[r²SCAN] Ti2CN in P4/mmm, #123, Cr in dilute solid solution: chromium heat of solution = 0.34 eV, enthalpy of solution of Cr at saturation = 0.34 eV, Cr solute misfit volume ΔV = -1.7 Å3
[r²SCAN] Sr16Y8Ta7VO48 in I4/m, #87: magnetization M = 0.0 μB per atom
[r²SCAN+rVV10] LaAgSb2 in P4/nmm, (112) surface: electron work function = 4.2 eV
[HSE06] ZnMnFe4O8 in F-43m, #216: magnetization M = 1.1 μB per atom; vs measured: Mn0.5Zn0.5Fe2O4 (alloy, spinel, Fd-3m): saturation moment per atom = 1 μB
[HSE06] Ga4SnAs2Te in I-42m: calculated minimum direct band gap = 0.57 eV, calculated band gap in the presence of spin-orbit coupling = 0.37 eV
[r²SCAN+rVV10] Ba3GeCl2 in Immm, #71: magnetization M = 0.0 μB per atom
[r²SCAN] La2MgPd2 in P4/mbm, #127: magnetization M = 0.0 μB per atom
[the study of a defect (r²SCAN, against HSE06's band edges)] Bi2ZrO5 in Pnma, #62, vanadium on the Zr site: defect formation energy E_f (E_F at midgap, most favorable chemical potentials) = 2.01 eV